Simulation summary

* Si: the Si(001) surface with 2 P, 1 Si and 1 H added, structure 9b8986: PBEsol energy from the start -2.41 eV
* InP: InP with 2 C and 2 O added, and 1 In and 1 P removed, in charge state −2, structure f449ab: PBEsol energy from the start -3.00 eV
* SiC: 4H-SiC with 2 Al and 1 C added, and 3 Si removed, in charge state −2, structure baed90: PBEsol energy from the start -0.05 eV
* WSe2: monolayer WSe2 with 2 O added and 1 Se removed, structure 992b25: r²SCAN energy from the start -0.31 eV
* polar o-HfO₂ (+1 Al, −1 Hf, −2 O), q = +1, config. 344163: PBEsol energy from the start -0.25 eV
* GaN: GaN with 1 Mg, 2 O and 1 H added, and 1 N removed, in charge state −2, structure 0f44c1: PBEsol energy from the start -1.88 eV
* Al2O3: α-Al2O3 with 1 Mg and 2 H added, and 1 Al removed, in charge state +1, structure b574e9: r²SCAN energy from the start -0.79 eV
* Ru: the Ru(0001) surface with 1 C and 3 O added, structure 33672b: PBEsol energy from the start -0.43 eV
* GaAs: the GaAs(110) surface with 1 O, 1 S and 2 H added, structure 5390f5: PBEsol energy from the start -0.28 eV
* ZrO2: monoclinic ZrO2 with 2 N and 3 H added, in charge state +1, structure 16141f: PBEsol energy from the start -1.72 eV
* Ge: the Ge(001) surface with 3 O and 1 P added, structure b4476f: PBEsol energy from the start -4.76 eV
* SiO2: α-quartz with 1 N added and 2 O removed, in charge state +1, structure 0be455: PBEsol energy from the start -1.12 eV
* WS2: monolayer WS2 with 3 S removed, structure 858de2: r²SCAN energy from the start -0.24 eV
* In2O3: In2O3 with 1 N and 2 Sn added, and 2 In removed, in charge state +1, structure b78e42: PBEsol energy from the start -0.09 eV
* MoS2: monolayer MoS2 with 1 Ni and 3 O added, structure 4b802b: r²SCAN energy from the start -0.25 eV